Task: estimate the r²SCAN+D3(BJ) result for cubic Kr [Im$\bar{3}$m].
Answer: cell volume per atom 47.5 Å^3/atom

Task: estimate the MACE-MPA-0 (machine-learned potential) result for tetragonal CoB [I4$_{1}$/amd].
Answer: bulk modulus K 266 GPa